amorphous SiO$_{2}$ with 4.1 nm⁻² Si-CH$_{3}$, one impact of a neutral 35 eV Ar atom, incident along the normal, on a line that passes 0.98 Å from H 1.2 Å above the top and 1.54 Å from H 1.4 Å above the top, slab at 0 K; r2SCAN molecular dynamics (remark: not checked against measurements; a longer run might end differently; one trajectory, not a mean; a learned potential made the glass); final count N$_{broken}$ of broken slab bonds: 0.00